Computed values

| Compound | Space group | System | Method | Remark | Result |
|---|---|---|---|---|---|
| monoclinic Ca₂O₈V₃ | C2/m | - | r2SCAN+rVV10 | - | heat of formation -3.0 eV atom⁻¹ |
| orthorhombic Al₅BO₉ | Cmc2₁ | (010) face | r²SCAN | - | ionisation energy 7.5 eV |
| triclinic C₃FeO₃S | P-1 | (001) face | the study of adsorption in HSE06 (starting from r2SCAN+rVV10's structures) | - | hydrogen adsorption energy calculated with the HSE06 hybrid functional 0.60 eV |
| orthorhombic AsO₅Ta | Pnma | - | HSE | - | calculated E_gap 4.8 eV |
| beta-B₃Si | - | - | r2SCAN for the defects, against the other code's G0W0 band edges | - | p-type doping limit above the G0W0 VBM 0.08 eV; E_CBM(G0W0) − EF at the n-type doping limit -0.60 eV |
| orthorhombic F₄₈N₈O₁₆PaSb₇ | Immm | - | optB86b-vdW | - | V/N 14 Å3/atom |
| Ca2MnO4 | I4/mmm | - | r²SCAN | - | V/N 11 Å3/atom |
| rhombohedral Cl₇Re₆Se₈Tl₅ | R3c | - | r2SCAN+rVV10 | - | D_calc 7.57 g/cm³; energy above the convex hull of competing phases -1 meV/atom; atomization energy per atom 4.32 eV atom⁻¹ |
| cubic Ga₂La₃Pd₆ | Im-3m | (310) face | r²SCAN | - | surface energy σ 1.2 J m-2 |
| tetragonal AgKSn₃ | I4mm | - | r²SCAN | - | heat of formation -0.2 eV atom⁻¹ |
| orthorhombic Ca₂O₄Sn | Pbam | - | r²SCAN | - | heat of formation -2.7 eV atom⁻¹ |
| orthorhombic BrCEr₂N₃ | Cmmm | - | HSE | 4f levels left out | calculated Eg^dir 3.72 eV; calculated SOC-corrected band gap 2.88 eV |
| monoclinic Mo₂Se₃Tc | P2₁/m | neutral Se vacancy defect (Vac_Se), in the selenium-rich limit | r²SCAN | - | E_form 2.8 eV |
| monoclinic Cu₂SSiTe₃Zn | Cm | - | HSE | - | heat of formation -0.4 eV atom⁻¹ |
| triclinic Na₆O₈Zn₄ | P-1 | - | r2SCAN+rVV10 | - | modulus of rigidity 29 GPa; Young modulus 75 GPa |
| CaGe(PO4)2 | C2/c | - | r2SCAN+rVV10 | - | D_calc 3.69 g/cm³; energy above the convex hull of competing phases -8 meV/atom; atomization energy per atom 5.59 eV atom⁻¹ |